{"formula": "monoclinic Nb12WO33", "case": "(100) plane strained biaxially by +1%, remaining dimensions unchanged", "xc": "hybrid DFT (HSE06)", "calculated lowest direct band-gap energy E_dir [eV]": 3.611, "strain-induced change in total energy [meV/atom]": 3.311, "mean in-plane stress (negative in compression) [GPa]": 3.827}
{"formula": "In7P4As3", "sg": "No. 160", "xc": "DFT (r2SCAN)", "calculated lowest direct band-gap energy E_dir [eV]": 0.439}